formula  space group  system  method  remark  result
gallium(III) nitride (GaN)  -  complex formed by a substitutional fluorine impurity at the nitrogen site and a substitutional fluorine impurity at the nitrogen site (FN–FN), charge +1, spin 1/2, about C1 symmetry, nucleus: F with 2 Ga at 1.88 to 2.11 Å, part of the defect, 2.91 Å from the atom with the most spin  HSE  this charge is never the stable one  net unpaired spin inside the atomic Voronoi polyhedron 0.030 electrons; net s-electron spin within the atom's projector augmented-wave sphere 0.001 electrons; net p-electron spin within the atom's projector augmented-wave sphere 0.010 electrons
RuSi  Pm-3m  Y migration by the vacancy mechanism, on Ru's site, paired with a vacancy of Ru  r²SCAN  -  net atomic charge of Y from Bader analysis, lowest-energy state 1.38 e; μ(Y) in the lowest-energy state 0 Bohr magnetons; relaxation volume Ω_rel of the lowest-energy state 9.9 Å^3; minimum Y-Si distance in the ground state 2.65 angstrom; minimum Y-Ru distance in the ground state 2.79 angstrom
Si-O bond breaking by F⁻(aq) in SiO2 modeled as a SiF3-OSi(OH)3 cluster  -  associative attack at 1 molar etchant, with 6 more water molecules included explicitly  ωB97M-V/SMD//B3LYP-D4  this method missed its lab check  G(reactant complex) − G(separated reactants) at 25 °C -2.7 kJ mol⁻¹; ΔG‡(TS1) vs. separated reactants (Si–F formation, 25 °C) -2.4 kJ mol⁻¹; G_rel of the 1st intermediate (adduct, T = 25 °C, referenced to separated reactants) -49.6 kJ mol⁻¹; ΔG‡(TS2) with respect to the separated reactants for Si–O bond formation at 25 °C -31.0 kJ mol⁻¹; Gibbs energy ΔG of the 2nd intermediate (addition complex) relative to the infinitely separated reactants at 25 °C -52.5 kJ mol⁻¹; Int3 adduct free energy vs. free reactants (25 °C) -27.3 kJ mol⁻¹
niobium mononitride (NbN)  P-6m2  germanium diffusion via vacancies, N sublattice, paired with V_N, rich limits at the elemental references or the onset of spontaneous vacancy formation, other compounds not considered  optB86b-vdW on r2SCAN geometries  the same calculation in r2SCAN missed its lab check; a structure wasn't relaxed in its final electronic state; diffusion in real samples may be far faster  Nb-rich activation energy for diffusion via equilibrium vacancies 5.23 eV; N-rich activation energy for diffusion via equilibrium vacancies 7.90 eV